DFT results

| Formula | Symmetry | Case | Method | Remark | Result | expt. |
|---|---|---|---|---|---|---|
| Cl₂PtTe | P2₁/m, no. 11 | Br substitutional on Cl (Br_Cl) (1-fold site), 1/16 substitution | DD-RSH-CAM | - | calculated maximum gap around the Fermi energy 2.323 eV; calculated HOMO-LUMO energy gap ΔEHL 2.323 eV | - |
| Cd₄SSe₂Te | R3m, no. 160 | neutral S-on-Se antisite (S_Se) (site 1 of 2), calculated in a cell of 32 atoms | N12-SX | - | calculated maximum gap around the Fermi energy 0.833 eV; calculated HOMO-LUMO energy gap ΔEHL 0.833 eV | - |
| cinnabar-type HgSe | P3221 | Pt substituting for Hg, 1 in 12 | GW (G₀W₀@r2SCAN) | - | calculated maximum gap around the Fermi energy 0.781 eV; calculated HOMO-LUMO energy gap ΔEHL 0.781 eV | undoped HgSe (F-43m): band gap 0.0 eV (zero-gap material) |
| ferrous pseudobrookite (iron dititanate) | - | N substitutional on O (N_O) (next to 1 Fe and 3 Ti), 1/30 substitution | GGA-PBEsol | - | calculated maximum gap around the Fermi energy 0.345 eV; calculated HOMO-LUMO energy gap ΔEHL 0.000 eV | - |
| HIOSr | C2/m, no. 12 | neutral missing H atom (v_H), calculated in a cell of 32 atoms | HSE | - | calculated maximum gap around the Fermi energy 2.562 eV; calculated HOMO-LUMO energy gap ΔEHL 2.466 eV; total magnetic moment per cell 1 μB; maximum atom-resolved spin moment 0.695 μB | - |
| monoclinic magnesium tungstate | - | Ti substitutional on W (Ti_W), 1/8 substitution | RS-DDH | doubtful | calculated maximum gap around the Fermi energy 2.947 eV | undoped MgWO4 (wolframite, P2/c): band gap 4.06 eV (direct, optical absorption) |
| B2AsP | P-4m2 | - | HSE06+D3(BJ) | - | calculated maximum gap around the Fermi energy 1.805 eV; calculated HOMO-LUMO energy gap ΔEHL 1.805 eV | - |
| FeI₄Rb₂ | P2₁, no. 4 | neutral missing I atom (v_I) (site 1 of 4), calculated in a cell of 28 atoms | PBEsol0 | doubtful | calculated maximum gap around the Fermi energy 1.220 eV | - |